Computed values

formula; symmetry; theory; remark; result
rhombohedral Zr2VTa; #166; SevenNet-l3i5 (machine-learned potential); not the ground state; bulk modulus 131 GPa
tetragonal TiZn3; #123; HSEsol+SOC; -; density of states within about 0.2 eV of the Fermi level 0.369 states/eV per atom